{"compound": "monoclinic ordered Hf₀.₅Zr₀.₅O₂", "space_group": "#7", "system": "hydrogen interstitial defect, polar orthorhombic phase, Hf and Zr in alternate (001) planes, charge 0, spin 1/2, about C1 symmetry, nucleus: O with 1 H at 1.01 Å, 2 Hf at 2.14 to 2.31 Å and 1 Zr at 2.27 Å, 3.39 Å from the atom with the most spin", "method": "HSE06", "remark": "this charge is never the stable one", "¹⁷O Fermi contact term [MHz]": -83.9, "b(¹⁷O) in A∥ = a + 2b [MHz]": -10.8, "eQV_zz/h at the ¹⁷O nucleus [MHz]": -5.84, "ηQ": 0.17, "spin density integrated over the atom's Voronoi cell [electrons]": 0.068, "site-projected net spin of s character (PAW sphere) [electrons]": 0.009}
{"compound": "second transition state in the aqueous oxidation of the In-As bond of In(OH)2(H2O)-AsH2 (a cluster model of InAs) by H2O2 with H3O⁺", "system": "3 further explicit waters, etchant at 1 mol/L, its parts already together, multistep oxidation; at this point: 2 H transfers", "method": "ωB97M-V/SMD//B3LYP-D4", "In-As WBO (bond to leaving group)": 0.65, "intrinsic atomic orbital partial charge on the central indium atom [e]": 1.46, "charge of the departing As atom in the intrinsic atomic orbital basis [e]": 0.81}
{"compound": "gas-phase reaction SnH2(NMe3) → SnH2 + NMe3", "method": "PBE0-D3(BJ)", "reactant Sn-N distance to the leaving group [angstrom]": 2.379, "total Wiberg-Mayer bond order to the leaving ligand": 0.42, "relaxed force constant of the bond that breaks [N/m]": 82, "Bader fragment charge of the leaving ligand before dissociation [e]": 0.10, "vertical electronic dissociation energy (unrelaxed fragments) [kJ/mol]": 117}
{"compound": "hexagonal GaN", "system": "nickel interstitial defect, charge +1, spin 1/2, about Cs symmetry, nucleus: N with 1 Ni at 1.92 Å and 4 Ga at 1.93 to 2.10 Å, 1.92 Å from the atom with the most spin", "method": "HSE06", "PAW-sphere p spin population of the atom [electrons]": 0.044}